DFT results

formula & symmetry & system & method & remark & result \\
\hline
orthorhombic Zn2GaNO2 & Cmc2_1 & (1 0 0) facet, film thickness 9.6 Å & HSE06 & - & valence band maximum below the vacuum level 6.27 eV \\
KCl & - & neutral chlorine vacancy, supercell of 32 atoms & mBJ & - & net spin magnetisation per cell 1 μ_B; maximum local spin moment 0.003 μ_B \\
Sr2Pt3Zn6 & - & (10-10) film, about 13 Å thick (on the ordered crystal's own axes), with Au for the outermost Pt & LDA & - & DOS within ~0.2 eV of EF 0.423 states/eV per atom \\
tetragonal TiPd2 & I4/mmm & tin dopant on a titanium site, on 1 of 9 sublattice sites & LDA & - & DOS within ~0.4 eV of EF 0.644 states/eV per atom \\
TiSn2 & Fddd & (010) surface, 7.3 Å film & r2SCAN & - & mean nearest-neighbour distance 2.799 Å; separation of the film's two opposite outermost atomic planes 6.094 Å; shortest interatomic distance 2.693 Å \\
Ba3Ru2NiO9 & P-3m1 & Mn substituting for Ru, 1 in 4 & PBEsol+DMFT & not the ground state & maximum PM-phase persistent d-shell moment 2.943 μ_B; largest unscreened (instantaneous) d-shell local moment 3.169 μ_B \\
hexagonal PtPd & P-6m2 & (11-20) facet, film thickness 9.5 Å & LDA & doubtful: it includes the strain energy of another functional's geometry & surface energy σ 2.45 J m-2 \\
rhombohedral NiCuAl3 & R3m & (11-20) facet, film thickness 4.2 Å & LDA & doubtful & DOS within ~0.2 eV of EF 0.749 states/eV per atom \\
Sc2Al3Ge2 & - & (100) film, about 10 Å thick (on the ordered crystal's own axes), with In for the outermost Al & PBEsol & - & mean nearest-neighbour distance 2.675 Å; thickness t measured between outermost atomic centres 9.137 Å; dNN between a substituted site and the rest of the film 2.822 Å \\
orthorhombic Cu3PSe4 & Pmn2_1 & sulfur dopant on a selenium site (site 3 of 3), on 1 of 16 sublattice sites & HSE06 & - & substitution energy -0.16 eV \\
tetragonal Au2Ag2SnBi & I4mm & (1 0 0) facet, film thickness 4.1 Å & PBEsol & doubtful & DOS within ~0.2 eV of EF 0.393 states/eV per atom \\
orthorhombic ordered Mg0.5Zn0.5O & Cmmm & neutral zinc-on-magnesium antisite defect (site 2 of 2), vs. pure elements, 24 atoms/cell & PBEsol & - & formation energy 2.85 eV \\